Simulation summary

- CsRbNb2N4 (space group Pbca, no. 61): r2SCAN total magnetic moment per atom 0.00 Bohr magnetons per atom